BaZn(CO3)F2 [P6_3/m], Al_Zn, Δμ at the growth limit of lowest defect ΔHf / r2SCAN with HSE06 band edges / formation energy with Fermi level in mid gap: 0.55 eV
Ta2O5 [Cm], Mo_Ta, under growth conditions most conducive to the defect, on the 2a site at (0.48, 0, 0.45) / r2SCAN with HSE06 band edges (remark: further charges may be stable) / formation energy with Fermi level in mid gap: 2.36 eV
SrSiO3 [Pm-3m], Al_Si, Δμ at the growth limit of lowest defect ΔHf / r2SCAN with HSE06 band edges (remark: further charges may be stable) / formation energy with Fermi level in mid gap: -1.49 eV
Ag4HgGe2S7 [Cc], Vac_Ag, under growth conditions most conducive to the defect, on the 4a site at (0.21, 0.31, 0.07) / r2SCAN with HSE06 band edges / formation energy with Fermi level in mid gap: 0.37 eV